Simulation summary

Task: estimate the PET-MAD-S 1.6 (machine-learned potential) result for the LaPd₂Sb₂(100) surface in P4/nmm (7.1 Å film).
Answer: γ_surf 0.82 J/m²

Q: What does hybrid DFT (HSE06) give for the PbCdSSe(112̄0) surface in R3m (6.3 Å film)?
A: The E_vac − E_CBM is 3.44 eV.